First-principles data

Calculations on Mo2SeS3 [P3m1] with r2SCAN + SOC yield a SOC-induced valence-band spin splitting of 0.00 meV and a conduction band spin-splitting energy of 3 meV.